DFT results

| formula | symmetry | functional | remark | electron λ_mfp (300 K, r2SCAN) [nm] |
|---|---|---|---|---|
| hexagonal Li₂BeSi | P6₃/mmc | phonons alone in r2SCAN, at 300 K | - | 21.5 |
| hexagonal NbS | P-6m2 | phonons alone in r2SCAN, at 300 K | - | 4.6 |
| trigonal KTi₂CO₂ | P-3m1 | phonons alone in r2SCAN, at 300 K | - | 5.6 |
| Li4Pt4BeB | P4/m | phonons alone in r2SCAN, at 300 K | relaxed again into space group P4/m | 35.8 |
| tetragonal Pt₄ZnAlSi | P4/mmm | phonons alone in r2SCAN, at 300 K | - | 32.6 |
| LaNiIrAl5 | Imm2 | phonons alone in r2SCAN, at 300 K | - | 11.6 |
| tetragonal BaRu₂Sb₂ | I4/mmm | phonons alone in r2SCAN, at 300 K | - | 8.9 |